Crystal & Case & Method & Remark & Result \\
\hline
SiH$_{3}$(NiPr$_{2}$) on an otherwise clean Mo(110) surface & molecular adsorption, coverage 0.89 nm⁻² & rev-vdW-DF2 & at best metastable, as a reacted form is lower in r2SCAN+rVV10 & shortest Si_ads–Mo_surf bond distance 2.56 Å \\
cyclo[CH(SiI$_{2}$)CHCHCHCH]/MoSi$_{2}$(10$\bar{1}$1) (hexagonal, Si termination) & - & rev-vdW-DF2 & the surface itself rearranges; some starts fell apart, so it may be short-lived & smallest bond length between Si of the adsorbate and Mo of the surface 2.60 Å; shortest adsorbate-surface Si-Si bond length 2.68 Å; smallest bond length between C of the adsorbate and Si of the surface 1.93 Å; max. I-Si bond length (adsorbate) 2.60 Å; d_Si–C of the adsorbed species 1.94 Å; longest carbon-carbon bond length in the adsorbate 1.55 Å \\